{"formula": "LiCo(PO₄)(OH)", "sg": "No. 2", "case": "(011̄) face, spin-paired calculation", "xc": "r2SCAN+U", "remark": "may be polar", "surface energy per unit area [J/m²]": 1.33}
{"formula": "Tl₂HfSeS₂", "sg": "No. 11", "case": "(201̄) face", "xc": "r2SCAN+rVV10", "surface energy per unit area [J/m²]": 0.30}
{"formula": "DyMnFe", "sg": "No. 74", "case": "(211) face", "xc": "r²SCAN", "surface energy per unit area [J/m²]": 1.45}
{"formula": "Sc₂SnTe₄", "sg": "No. 12", "case": "(100) face", "xc": "r2SCAN+rVV10", "surface energy per unit area [J/m²]": 0.28}